Calculated properties

Compound	Space group	Theory	Result
hexagonal V3Nb2Ge	P63/mmc	DFT (r2SCAN)	ħω_p (intraband, unscreened) 3.49 eV; lowest principal unscreened plasma frequency 3.18 eV; lowest plasmon energy 9.83 eV; plasmonic quality factor −ε_1/ε_2 at 633 nm 0.13; solar absorptance of an opaque sample 38 %; light transmittance τ_v of a 10 nm layer 18 %
monoclinic Co2ZnCl6	C2/c	r²SCAN+U+rVV10 shifted to the HSE06 gap	direct absorption edge (α = 1 μm⁻¹) 4.60 eV; computed absorption onset energy minus bandgap 0.05 eV; direct absorption edge (α = 10 μm⁻¹) 4.73 eV; optical absorption coefficient for vertical transitions at a wavelength of 589 nm 0.00 per μm; maximum theoretical PV efficiency for a 0.5-micrometer-thick absorber (direct absorption only) 0.0 %
rhombohedral HfMgLa2O6	R-3	DFT (r2SCAN)	5d orbital population per La atom (occupied states) 1.2; lanthanum 5d band centre (filled states only, valence band top at zero) -2.27 eV; 4f orbital population per La atom (occupied states) 0.2; lanthanum 4f band centre (filled states only, valence band top at zero) -1.41 eV; 5d orbital population per Hf atom (occupied states) 1.7; hafnium 5d band centre (filled states only, valence band top at zero) -2.74 eV
orthorhombic Rh5Sr2B4	Fmmm	DFT (r2SCAN)	real dielectric function ε_1(633 nm) -0.09; imaginary part of the relative permittivity at 633 nm 18
CoPt5P	P4/mmm	DFT (r2SCAN)	net magnetic moment μ 0.00 μB per atom
LaScIn	P4/nmm	DFT (r2SCAN)	first-neighbor distance r(Sc–In) 3.02 angstrom; first-neighbor distance r(La–In) 3.36 angstrom
monoclinic Ti9MgLi2O20	Pm	DFT (r2SCAN)	average Bader volume of Li 3.0 Å³; average Bader volume of Mg 4.7 Å³; average Bader volume of Ti 7.0 Å³; average Bader volume of O 14.3 Å³
monoclinic Ni3Sb2Te2	C2/m	DFT (r2SCAN)	absorption cross section per particle volume (C_abs/V) for a small sphere immersed in water, 400 to 700 nm 17 μm²/μm³; absorption cross section per particle volume (C_abs/V) for a small sphere immersed in water, 700 to 1350 nm 3.8 μm²/μm³